DFT results

the reaction CO2* → CO* + O* on Ru(0001) precovered with 5.9 O per nm², 1.02 nm² cell by r2SCAN+rVV10//rev-vdW-DF2 (remark: the same calculation in rev-vdW-DF2 missed its lab check on clean surfaces' barriers; the barrier may be too high, as the path starts above the reactants' lowest state) → barrier height from the adsorbed reactant to the transition state 0.88 eV, activation barrier for the back reaction starting from separately adsorbed products 1.71 eV, transition-state energy referenced to the vapour-phase reactant 0.39 eV